Computed values

Formula	Space group	Method	Mean distance d_avg of the 2 nearest atoms from the Ge site [Å]
monoclinic MoGeO₂	No. 12	rVV10	2.196